Calculated properties

| Crystal | Symmetry | Case | Functional | Remark | Result |
|---|---|---|---|---|---|
| rocksalt NbC | Fm-3m | - | PBEsol | - | density of electronic states g(E) within roughly 0.2 eV on either side of the Fermi level 0.360 states/eV per atom; Fermi-surface average of v_F 8.210 10⁵ m/s |
| MoP | P-6m2 | (11-20) surface plane, slab thickness = 6.5 Å | PBE | - | density of electronic states g(E) within roughly 0.2 eV on either side of the Fermi level 0.779 states/eV per atom |
| PdNiGeSi | - | (010) film, about 12 Å thick (on the ordered crystal's own axes) | WC | - | density of electronic states g(E) within roughly 0.2 eV on either side of the Fermi level 0.538 states/eV per atom |
| RuO2 | P42/mnm | (001) surface, 4.6 Å film | PBE | - | density of electronic states g(E) within roughly 0.2 eV on either side of the Fermi level 0.663 states/eV per atom |
| RuMoP | P-62m | (10-10) surface plane, slab thickness = 15.7 Å | r2SCAN+rVV10 | - | density of electronic states g(E) within roughly 0.2 eV on either side of the Fermi level 0.845 states/eV per atom |
| AlMnY | P4/nmm | (1 0 0) surface plane, slab thickness = 4.2 Å | LDA | doubtful | density of electronic states g(E) within roughly 0.2 eV on either side of the Fermi level 0.908 states/eV per atom |
| Co2Pd | - | (110) film, about 7 Å thick ({100} on the underlying cubic axes), with Ag for the outermost Pd | rVV10 | - | density of electronic states g(E) within roughly 0.2 eV on either side of the Fermi level 0.912 states/eV per atom; spin polarisation in the vicinity of the Fermi level -65.32 %; largest atomic spin magnetic moment 1.815 μ_B |
| Ti2ZrN3 | P-3m1 | - | PBE | - | density of electronic states g(E) within roughly 0.2 eV on either side of the Fermi level 0.361 states/eV per atom |
| SnMn3 | P6_3/mmc | (0001) surface plane, slab thickness = 8.5 Å | PBE | - | density of electronic states g(E) within roughly 0.2 eV on either side of the Fermi level 1.010 states/eV per atom; spin polarisation in the vicinity of the Fermi level -5.46 %; largest atomic spin magnetic moment 2.974 μ_B |
| FeNiB2 | Pmn21 | - | PBE | doubtful | density of electronic states g(E) within roughly 0.2 eV on either side of the Fermi level 0.380 states/eV per atom |
| CoIrSi4 | P4/mmm | (1 0 1) surface plane, slab thickness = 12.8 Å | PBEsol | - | density of electronic states g(E) within roughly 0.2 eV on either side of the Fermi level 0.346 states/eV per atom |
| PtZrS2Te2 | Pm | - | r²SCAN | - | density of electronic states g(E) within roughly 0.2 eV on either side of the Fermi level 0.132 states/eV per atom |
| GaThSi | I-4m2 | (1 0 0) surface plane, slab thickness = 8.3 Å | r2SCAN+D3(BJ)-ATM | - | density of electronic states g(E) within roughly 0.2 eV on either side of the Fermi level 0.569 states/eV per atom |
| HfPtSe3Te | Pm | - | r2SCAN+D3(BJ) | - | density of electronic states g(E) within roughly 0.2 eV on either side of the Fermi level 0.103 states/eV per atom |
| ordered TiSe0.5S0.5 | Imm2 | - | r²SCAN | - | density of electronic states g(E) within roughly 0.2 eV on either side of the Fermi level 0.163 states/eV per atom |
| ordered Ta0.75Nb0.25S2 | P-3m1 | 2D sheet, 2L | rVV10 | doubtful | density of electronic states g(E) within roughly 0.2 eV on either side of the Fermi level 0.522 states/eV per atom |
| Pd | Fm-3m | (110) surface, 12.5 Å film | PBE | - | density of electronic states g(E) within roughly 0.2 eV on either side of the Fermi level 2.310 states/eV per atom |
| SnPdAuIn | P3m1 | (11-20) surface plane, slab thickness = 4.2 Å | PBEsol | doubtful | density of electronic states g(E) within roughly 0.2 eV on either side of the Fermi level 0.438 states/eV per atom |
| PtHfSi2 | Pmc2_1 | (0 1 0) surface plane, slab thickness = 20.4 Å | optB88-vdW | - | density of electronic states g(E) within roughly 0.2 eV on either side of the Fermi level 0.547 states/eV per atom |
| PdFeZrSi2 | I-4m2 | (1 0 0) surface plane, slab thickness = 3.9 Å | PBE | doubtful | density of electronic states g(E) within roughly 0.2 eV on either side of the Fermi level 0.754 states/eV per atom |
| Al2Ti | Cmmm | (1 0 0) surface plane, slab thickness = 7.9 Å | RPBE | - | density of electronic states g(E) within roughly 0.2 eV on either side of the Fermi level 0.769 states/eV per atom |
| AlZr2C MAX phase | - | (11-20) surface plane, slab thickness = 8.2 Å | r²SCAN | - | density of electronic states g(E) within roughly 0.2 eV on either side of the Fermi level 0.662 states/eV per atom |
| TaSe2 | P63/mmc | - | optB88-vdW | - | density of electronic states g(E) within roughly 0.2 eV on either side of the Fermi level 0.833 states/eV per atom |
| orthorhombic NiGe | - | (1 0 0) surface plane, slab thickness = 10.7 Å | PBE | - | density of electronic states g(E) within roughly 0.2 eV on either side of the Fermi level 0.459 states/eV per atom |